First-principles data

1. gaseous Fe(PF3)2, name: bis(trifluorophosphine)iron: ωB97M-V//ωB97X-D3(BJ) energy of the relaxed cation relative to the cation at the neutral geometry -1.27 eV, anion energy change on optimisation from the neutral molecule's geometry -0.23 eV
2. gaseous GaCl2(NH2), name: amidodichlorogallium: ωB97M-V//ωB97X-D3(BJ) energy of the relaxed cation relative to the cation at the neutral geometry -0.57 eV